First-principles data

[DFT-r2SCAN] CaHf4O9 in P1, no spin: E_f = -3.74 eV atom⁻¹
[DFT-r2SCAN] Sc7Hg2B12 in P-3m1, no. 164: E_f = -0.80 eV atom⁻¹
[DFT-r2SCAN] U18Zr12C29 in Pm, no. 6, spin-unpolarized: E_f = -0.52 eV atom⁻¹
[DFT-r2SCAN] NaLi4CuSb2 in R3m, no. 160: E_f = -0.56 eV atom⁻¹